Simulation summary

Co$_{2}$NiSi$_{6}$ (Cmmm, #65) by LDA (remark: doubtful: it includes the strain energy of another functional's geometry) → energy relative to the I4/mmm ordering -3.060 meV per atom
Hf$_{2}$NbN$_{3}$ (Cmcm, #63) by r²SCAN+rVV10 (remark: doubtful: it includes the strain energy of another functional's geometry) → energy relative to the I4/mmm ordering 8.673 meV per atom
YSc$_{2}$InN$_{4}$ (I-4m2, #119) by PBE (remark: doubtful: it includes the strain energy of another functional's geometry) → energy relative to the I4/mmm ordering -20.49 meV per atom
Pb$_{3}$STe$_{2}$ (I4/mmm, #139), I4mm-type ordering by PBEsol → energy relative to the I4/mmm ordering 0.000 meV per atom